Computed values

1. Cu₃Ir₂Pt (#187): HSE06 bulk modulus 232 GPa
2. Cd₂MgSe₃TeZn (#8): PBEsol bulk modulus 49 GPa
3. Na2CdGeSe3S (Cm): r2SCAN bulk modulus 28 GPa
4. lithium hexafluoroplumbate(IV) (Li₂PbF₆) (#162): vdW-DF2 bulk modulus 58 GPa
5. N₂OTi₂ (#139): PBEsol bulk modulus 180 GPa
6. CNNb₂V₂ (#156): PBEsol bulk modulus 237 GPa
7. CoLaSn₅ (#123): PBEsol bulk modulus 75 GPa
8. CsHgNaSe₂ (#119): PBEsol bulk modulus 22 GPa
9. Al₇MgY₂ (#115): PBEsol bulk modulus 72 GPa
10. CaFe2Al3 (P4/mmm): HISS bulk modulus 72 GPa
11. CrFeHf₂Mn₂ (#12): PBEsol bulk modulus 194 GPa
12. Au₂Br₂CsF₄Rb (#8): PET-MAD-S 1.6 (machine-learned potential) bulk modulus 13 GPa